DFT results

HSE06 on r2SCAN+rVV10 geometries predicts that a 6-layer stack of MoS2 in AbA CaC AbA CaC AbA BcB stacking (sites lettered from the bottom, anions in capitals) (remark: not checked against measurements) has a VBM weight on layer 6 from the bottom of 6 %, an energy of the conduction band bottom at K with the top-side vacuum level set to zero of -4.320 eV, a share of the CBM partial charge density in layer 1 from the bottom of 0.00 %, a share of the CBM partial charge density in layer 2 from the bottom of 50 %, a share of the CBM partial charge density in layer 3 from the bottom of 0.00 % and a share of the CBM partial charge density in layer 4 from the bottom of 50 %. HSE06 on r2SCAN+rVV10 geometries gives a 6-layer stack of WSe2 in AbA BcB CaC AbA CaC AbA stacking (sites lettered from the bottom, anions in capitals) (remark: not checked against measurements) a VBM weight on layer 6 from the bottom of 5 %, a conduction-band minimum (CBM) located 0.56 of the way from Γ to K, measured from the upper-surface vacuum level of -3.660 eV, a share of the CBM partial charge density in layer 1 from the bottom of 18 %, a share of the CBM partial charge density in layer 2 from the bottom of 32 %, a share of the CBM partial charge density in layer 3 from the bottom of 26 % and a share of the CBM partial charge density in layer 4 from the bottom of 14 %.